First-principles data

Ti5VFe6 [Immm]
functional: v2-sregTM
magnetization M: 0.00 μ_B/atom

monoclinic Fe2CuPdTe8 [C2/m, No. 12]
functional: PBEsol
magnetization M: 0.09 μ_B/atom

CoMn [P3m1]
functional: TPSS
magnetization M: 0.78 μ_B/atom

orthorhombic Fe3Pt2PdNi6 [Pmm2, No. 25]
functional: r2SCAN
magnetization M: 1.27 μ_B/atom

tetragonal Zr2CoNiPb2 [P-4m2, No. 115]
functional: r2SCAN+rVV10
magnetization M: 0.15 μ_B/atom

cubic WNi7 [Fm-3m, No. 225], +2.4% strain applied along the [111] axis
functional: OFR2
remark: doubtful
magnetization M: 0.19 μ_B/atom

tetragonal GdCo2Ge2 [I4/mmm, No. 139], +3% [001]/[100] shear strain
functional: PBEsol+SOC
magnetization M: 0.00 μ_B/atom

monoclinic Fe2CoPd3 [P2/m, No. 10]
functional: r2SCAN+rVV10
magnetization M: 1.59 μ_B/atom